When Sr2HgO3 [R-3m] is calculated with DFT-PBEsol, the lowest q = 0 optical phonon frequency ν_opt (minus sign if imaginary) is 74.78 cm^-1, the average high-frequency dielectric constant is 4.013, the Tr(κL)/3 at 300 K is 5.385 W m-1 K-1, the κL perpendicular to c at 300 K is 4.658 W m-1 K-1, the lattice thermal conductivity in the c direction at 300 K is 6.840 W m-1 K-1 and the average lattice thermal conductivity of the isotopically pure crystal at 300 K is 5.415 W m-1 K-1.